Simulation summary

HfZrSi2O8 (P2) by r2SCAN -> formation energy from the elements -3.18 eV atom⁻¹
ZrCo₆Ge₃Si₃ (P6̄m2, no. 187) by MACE-MPA-0 (machine-learned potential) -> average volume per atom 12.8 Å³ per atom
ordered GaP₀.₅As₀.₅ (Cm, no. 8), under uniaxial strain of +1.6% in the [001] direction by PBEsol -> average electron effective mass 0.15 m_0
ordered Ge₀.₁₂₅Si₀.₈₇₅ (R3, no. 146), -1% biaxial strain parallel to (0001) by PBEsol -> E_strained − E_unstrained 2.159 meV per atom, mean in-plane stress σ∥ (positive = tensile) -1.871 GPa
Al2PSb (R3m), at 4 GPa by PBE+D3(BJ) -> harmonic average of the effective mass of holes over crystal directions 0.238 m_0
GeZrBi₂Br₂, free-standing 2D crystal, with the lattice vectors of HfZrBi₂Br₂ by PBEsol -> computed energy band gap 0.00 eV
ordered In₀.₅Al₁.₅O₃ (Cm, no. 8) by SevenNet-l3i5 (machine-learned potential) (remark: without LO-TO splitting) -> highest optical phonon frequency at Γ 816 cm⁻¹
half-Heusler LiMgP (F4̄3m, no. 216), under uniaxial strain of +1% in the [110] direction by PBEsol -> E_strained − E_unstrained 0.519 meV per atom, σ_uniaxial (tensile > 0) 1.019 GPa
ordered W₀.₅Mo₀.₅O₃, free-standing 2D crystal, +4.5% in-plane biaxial strain by PBE -> E_strained − E_unstrained 31.31 meV per atom, average in-plane stress (tensile positive) 5.440 N/m
Ce₂Ru₃Pt₃B₄ (P6/mmm, no. 191), under uniaxial strain of +1.5% in the [0001] direction by PBEsol -> ⟨ε⊥⟩ -0.684 %
Li₂InSn (Fm3̄m, no. 225), P = 4 GPa by LDA -> computed energy band gap 0.00 eV
ordered Hf₀.₅Zr₀.₅O₂ (P4̄m2, no. 115), under uniaxial strain of -3% in the [001] direction, other dimensions fixed by PBEsol -> min. optical phonon freq. at Γ (imag. as negative) 123.8 cm⁻¹, relative permittivity εr (electronic contribution, averaged over directions) 5.435